{"compound": "La5S4Cl", "space_group": "I4/m, tetragonal", "method": "r2SCAN meta-GGA", "bulk modulus B_0 [GPa]": 79}
{"compound": "Rb3NaBe2F8", "space_group": "P-3m1", "method": "r2SCAN meta-GGA", "bulk modulus B_0 [GPa]": 37}
{"compound": "NaClF4", "space_group": "C2/m, monoclinic", "method": "r2SCAN meta-GGA", "bulk modulus B_0 [GPa]": 29}
{"compound": "LaHg2", "space_group": "P6/mmm, hexagonal", "system": "no spin", "method": "r2SCAN meta-GGA", "bulk modulus B_0 [GPa]": 55}
{"compound": "Ho2Au5", "space_group": "C2/m", "method": "DFT (PBE)", "bulk modulus B_0 [GPa]": 101}
{"compound": "SbO2F", "space_group": "Cmc2_1, orthorhombic", "method": "r²SCAN+rVV10", "bulk modulus B_0 [GPa]": 64}
{"compound": "MoCrB4", "space_group": "R-3m, rhombohedral", "method": "r2SCAN meta-GGA", "bulk modulus B_0 [GPa]": 303}
{"compound": "ScNiSi2", "space_group": "Immm, orthorhombic", "method": "r2SCAN meta-GGA", "bulk modulus B_0 [GPa]": 136}
{"compound": "Li4TiO4", "space_group": "Cmcm, orthorhombic", "method": "r2SCAN meta-GGA", "bulk modulus B_0 [GPa]": 87}
{"compound": "Y3Si5", "space_group": "P-62m, hexagonal", "method": "r2SCAN meta-GGA", "bulk modulus B_0 [GPa]": 79}
{"compound": "RbTi(CO3)2", "space_group": "P6_3/mmc, hexagonal", "method": "r²SCAN+rVV10", "bulk modulus B_0 [GPa]": 61}
{"compound": "ReSbO6", "space_group": "R-3, rhombohedral", "method": "r2SCAN meta-GGA", "bulk modulus B_0 [GPa]": 72}
{"compound": "Pd5Tl", "space_group": "P-62m, hexagonal", "method": "r2SCAN meta-GGA", "bulk modulus B_0 [GPa]": 161}
{"compound": "CaBe2Ge2", "space_group": "P4/nmm, tetragonal", "method": "DFT (PBE)", "bulk modulus B_0 [GPa]": 74}
{"compound": "NiPdF4", "space_group": "P-42_1m, tetragonal", "method": "r²SCAN+U", "bulk modulus B_0 [GPa]": 109}
{"compound": "BiOsSe", "space_group": "P21/c", "method": "r2SCAN meta-GGA", "bulk modulus B_0 [GPa]": 131}
{"compound": "MgIr2", "space_group": "Fd-3m", "method": "r2SCAN meta-GGA", "bulk modulus B_0 [GPa]": 209}
{"compound": "MoGaB", "space_group": "Cmmm, orthorhombic", "method": "r2SCAN meta-GGA", "bulk modulus B_0 [GPa]": 174}
{"compound": "PbMgGe2O6", "space_group": "P-3, trigonal", "method": "r²SCAN+rVV10", "bulk modulus B_0 [GPa]": 64}
{"compound": "Y3Ni4Si4", "space_group": "Immm, orthorhombic", "method": "r2SCAN meta-GGA", "bulk modulus B_0 [GPa]": 128}
{"compound": "RbNbMoO4", "space_group": "Pm", "system": "no spin", "method": "r²SCAN+rVV10", "bulk modulus B_0 [GPa]": 116}
{"compound": "Ce3PaSc2", "space_group": "I4_1/amd, tetragonal", "system": "no spin", "method": "r2SCAN meta-GGA", "bulk modulus B_0 [GPa]": 46}
{"compound": "BaVN2I", "space_group": "C222_1, orthorhombic", "method": "r²SCAN+rVV10", "bulk modulus B_0 [GPa]": 36}
{"compound": "Mn5Ge3N", "space_group": "P6_3/mcm, hexagonal", "method": "r2SCAN meta-GGA", "bulk modulus B_0 [GPa]": 90}